First-principles data

DFT (r2SCAN) predicts that IrSiS (space group P2_1/c) (at 300 K) has a lattice thermal conductivity along the a axis of 27 W/(m K), a b-axis lattice thermal conductivity of 34 W/(m K) and a lattice thermal conductivity κl in the c direction of 30 W/(m K).